Calculations on NaScBi2O6 (R3) (ε_biax = -3% in the (0001) plane) with DFT-PBEsol yield a volume of 13.6 A^3/atom.
With DFT-r2SCAN, we obtain for MgCd4SeTe4 (R3m) a volume of 33.6 A^3/atom.